SiOCH, modeled as methylated amorphous SiO2 with 2.8 Si-CH3 and 1.4 OH per nm², bis(ethylcyclopentadienyl)ruthenium adsorbed on a full inhibitor layer of pivalic acid (bound by tBuCOOH + OH* → C5H9O2* + H2O; 0.7 per nm²), 1.45 nm² supercell, gas pressure 10 Pa | transition-state theory on optB88-vdW//r2SCAN+rVV10 (remark: not checked against measurements; one patch of a glass that a learned potential made; the slab may have a lower form; with estimated vibrations) | log10(θ) at adsorption-desorption equilibrium for the intact molecule, 250 °C, reactions ignored -5.6